Computed values

Compound, Symmetry, Method, Result
Zn2AgPt, #225, r²SCAN, plasma frequency ωp 8.59 eV; root-mean-square Fermi velocity 12.1 ×10⁵ m/s; electrical resistivity times electron MFP 8.25 ×10⁻¹⁶ Ω m²
In2Pd5Ge, #55, r²SCAN, unscreened Drude plasma energy 4.35 eV; unscreened plasma energy (minimum over polarisation directions) 3.84 eV; localised surface plasmon Q factor (−ε1/ε2) for 633 nm light 0.35; solar energy absorption of an opaque layer 36 %; luminous transmittance T_lum for a 10 nm thin film 32 %; width of the photon-energy range with hyperbolic dispersion 0.00 eV
TaLaBa2O6, #14, r²SCAN, effective mass of electrons 0.83 m₀
Ba5GeBi2, #62, r2SCAN shifted to the HSE06 gap with spin–orbit coupling, static index of refraction (electronic only) 3.73; optical dielectric constant 13.9; index of refraction at 589 nm 3.17; long-wavelength Δn 0.264; double refraction for 589 nm light 0.509; direct absorption onset at α = 1 μm⁻¹ 0.68 eV